Computed values

| Crystal | Symmetry | Case | Functional | Remark | Substitutional energy [eV] |
|---|---|---|---|---|---|
| MnP-type PdSi | - | point defect Mg_Pd, on 1 of 16 sublattice sites | TM | doubtful: it includes the strain energy of another functional's geometry | 1.75 |
| ZrSnSe4 | I-4, #82 | point defect Nb_Sn, on 1 of 5 sublattice sites | PET-OMat-S (machine-learned potential) | - | -0.60 |